DFT results

Q: What does r2SCAN+rVV10 give for the band of the bend of OH bonded to Si (mixed with the Si-O stretch of OH bonded to Si; O-C stretch of CH3 bonded to O; 2 modes per cell) at the reacting site after the step O-H* + Si(nPr)(OMe)3 → O-Si(nPr)(OMe)2* + MeOH on amorphous SiO2 with 4.1 OH per nm² (1.5 nm² cell) (remark: such values missed their lab check in r2SCAN+rVV10; one small patch, and a learned potential made the glass; the product may have lower forms)?
A: The harmonic band position averaged over modes with intensities as weights is 1057 cm^-1.